First-principles data

A top Pd atom (originally bonded to 4 Cl) carrying 1 CO on α-PdCl2(110) (1.55 nm² cell) was studied in r²SCAN+rVV10, where its net Bader charge on the Pd atom equals 0.74 e, its total ligand charge from Bader analysis equals 0.08 e, its displacement of the Pd atom away from the surface equals 0.93 Å, its length of the shortest bond between Pd and a surface atom equals 2.34 Å and its number of bonds still linking the Pd atom to the surface equals 3.
Within r2SCAN, the Pd interstitial in sinoite (disilicon dinitride oxide) is found to have a palladium Bader net charge at a total defect charge of +1 of 0.50 e, a palladium Bader net charge at a total defect charge of 0 of 0.02 e and a palladium Bader net charge at a total defect charge of -2 of -0.94 e.